| Compound | Symmetry | System | Functional | Remark | Result |
|---|---|---|---|---|---|
| Zr-Nb-Fe-Co compound ZrNbFe$_2$Co$_2$ | Imm2 | - | mBEEF | - | density of states within about 0.4 eV of the Fermi level 0.864 states/eV per atom; spin polarisation near the Fermi level -19.13 %; largest spin moment on one atom 2.116 μB |
| GeSiC | P$\bar{3}$m1 | neutral V$_\text{C}$, periodic cell with 24 atoms | MN12-L | - | density of states within about 0.4 eV of the Fermi level 0.144 states/eV per atom |
| Ta-Nb-Pt compound Ta$_3$NbPt$_{12}$ | Fmm2 | - | r²SCAN+D3(BJ) | - | density of states within about 0.4 eV of the Fermi level 0.513 states/eV per atom |
| Ta-Nb-Co compound TaNbCo$_4$ | P$\bar{6}$m2 | neutral V$_\text{Nb}$, periodic cell with 36 atoms | r2SCAN | - | density of states within about 0.4 eV of the Fermi level 1.123 states/eV per atom; spin polarisation near the Fermi level -20.51 %; net spin moment of the cell 41.05 μB; largest spin moment on one atom 1.770 μB |
| iron gallium phosphide Fe$_5$GaP | P4/mmm | Mn$_\text{Fe}$ (12-fold site), 1 out of 20 | HSE06 | - | density of states within about 0.4 eV of the Fermi level 0.349 states/eV per atom; spin polarisation near the Fermi level -17.56 %; net spin moment of the cell 59.69 μB; largest spin moment on one atom 3.853 μB |
| Y3AlO | R-3m | - | HSE06 | - | density of states within about 0.4 eV of the Fermi level 0.519 states/eV per atom |
| lanthanum titanium antimonide La$_3$TiSb$_5$ | P6$_3$/mcm | Zr$_\text{Ti}$, 1 out of 4 | r2SCAN | - | density of states within about 0.4 eV of the Fermi level 0.307 states/eV per atom |
| Sc-Ag-In-Al compound Sc$_4$Ag$_2$InAl | R$\bar{3}$m | neutral In$_\text{Ag}$, periodic cell with 32 atoms | LDA | - | density of states within about 0.4 eV of the Fermi level 0.856 states/eV per atom |
| zirconium molybdenum nitride ZrMo$_2$N$_3$ | P6$_3$/mcm | - | WC | - | density of states within about 0.4 eV of the Fermi level 0.460 states/eV per atom |
| platinum aluminum silicide PtAl$_4$Si | R$\bar{3}$m | - | LDA | - | density of states within about 0.4 eV of the Fermi level 0.329 states/eV per atom |
| AuGeP$_2$ | I$\bar{4}$2d | neutral V$_\text{P}$, periodic cell with 32 atoms | WC | - | density of states within about 0.4 eV of the Fermi level 0.419 states/eV per atom |
| Ca-Mg-Y compound CaMg$_8$Y$_3$ | P3m1 | La$_\text{Y}$ (next to 3 Ca, 12 Mg and 1 Y), 1 out of 9 | optB88-vdW | - | density of states within about 0.4 eV of the Fermi level 0.992 states/eV per atom |
| Mg-Ag-Cd compound Mg$_2$Ag$_3$Cd$_3$ | P$\bar{6}$m2 | - | r²SCAN+D3(BJ) | doubtful | density of states within about 0.4 eV of the Fermi level 0.272 states/eV per atom |
| titanium tin niobium sulfide TiSn$_3$NbS$_{10}$ | P3m1 | neutral V$_\text{S}$ (site 1 of 10), periodic cell with 45 atoms | rVV10 | - | density of states within about 0.4 eV of the Fermi level 0.277 states/eV per atom |
| Ti-Pd compound TiPd$_2$ | I4/mmm | Cd$_\text{Ti}$, 11.1% Cd doping | LDA | - | density of states within about 0.4 eV of the Fermi level 0.650 states/eV per atom |
| titanium arsenide Ti$_2$As | P31m | Zr$_\text{Ti}$ (12-fold site), 1 out of 18 | r2SCAN | - | density of states within about 0.4 eV of the Fermi level 0.888 states/eV per atom |
| yttrium iridium copper phosphide Y$_2$Ir$_4$CuP$_3$ | P$\bar{4}$m2 | C$_\text{P}$ (4-fold site), 1 out of 12 | r2SCAN | - | density of states within about 0.4 eV of the Fermi level 0.290 states/eV per atom |
| Ca2Ni3GaGe4 | P-4m2 | neutral Ni vacancy (4-fold site), 30-atom cell | HSE06 | - | density of states within about 0.4 eV of the Fermi level 0.323 states/eV per atom |
| Zr2Si | I4/mcm | Ti substituting for Zr, 1 in 16 | PBEsol | - | density of states within about 0.4 eV of the Fermi level 0.624 states/eV per atom |
| Ga$_4$Al$_2$N$_5$As | P3m1 | O$_\text{N}$ (site 5 of 5), 1 out of 15 | optB86b-vdW | - | density of states within about 0.4 eV of the Fermi level 0.151 states/eV per atom |
| hafnium zirconium sulfide HfZr$_3$S$_6$ | C2/m | Te$_\text{S}$ (site 2 of 2), 1 out of 18 | PBEsol | doubtful: the cells may differ in a second way, such as a distortion that only some of them made, so their differences needn't come from the stated change | density of states within about 0.4 eV of the Fermi level 0.356 states/eV per atom |
| B2 PdCu | - | Pb$_\text{Pd}$, 1 out of 16 | r2SCAN | doubtful | density of states within about 0.4 eV of the Fermi level 0.504 states/eV per atom |
| Mg-Ti-Sn compound Mg$_2$TiSn | P4/mmm | - | GAM | - | density of states within about 0.4 eV of the Fermi level 0.682 states/eV per atom |
| YbCu4Cd | F-43m | neutral H interstitial, 24-atom cell | r²SCAN+SOC | doubtful: the average over energy may be far from the value at the Fermi level itself, and can even change the other way | density of states within about 0.4 eV of the Fermi level 1.671 states/eV per atom |